DFT results

Calculations on the band of the antisymmetric deformation of CH3 bonded to Si (4 modes per cell) at the reacting site after the step O-H* + SiMe3Cl → O-SiMe2Cl* + CH4 on (101) surface of α-cristobalite SiO₂ with 4.9 Q³ silanols/nm² (1.6 nm² supercell) with PBEsol (remark: such values missed their lab check in r2SCAN+rVV10; the product may have lower forms) yield a harmonic freq. (intensity-weighted avg.) of 1376 1/cm. With LAK on r²SCAN geometries, we obtain for a Zn atom (bonded to 4 O; 3.51 Å from the defect) at interstitial H (charge -1; as H on metal; nearest metals Ga at 1.6 Å, In at 2.3 Å, Zn at 2.7 Å, Ga at 3.0 Å and Ga at 3.0 Å) in amorphous InGaZnO₄ with a low mass density of 4.75 g cm⁻³ (remark: such values missed their lab check; a learned potential made the glass; usually not the lowest form at this charge; includes a lasting rearrangement of the glass) a ⁶⁷Zn NMR quadrupolar coupling parameter C_Q of 21.7 MHz. With r2SCAN, we obtain for the (100) twin interface in monoclinic HfO₂ (remark: from thin grains and few k-points, so it can be tenths of an eV off) a theoretical E_gap of 4.58 eV. With harmonic transition-state theory on RPBE//rev-vdW-DF2, we obtain for the reaction Al(Me-amd)(CH3)* → Al(CH3)* + Me-amd* on Ru(0001) (Me-amd: N,N'-dimethylacetamidinate) a log10 of the forward rate coefficient in s⁻¹ at 200 °C of 12.1, a log10 of the forward rate coefficient in s⁻¹ at 300 °C of 12.4, a log10 of the forward rate coefficient in s⁻¹ at 400 °C of 12.6 and a log10 of the reverse reaction rate per site in s⁻¹ at unit coverages and 300 °C of 9.0. With r2SCAN, we obtain for the titanium impurity in the Σ = 5 (001) twist grain boundary of bcc molybdenum (1.01 solutes per nm² of boundary) (remark: this method missed its lab check; the solute's site lies off the boundary plane) an impurity segregation energy at its preferred segregation site, relative to its preferred site in bulk molybdenum (negative if bound) of 0.11 eV.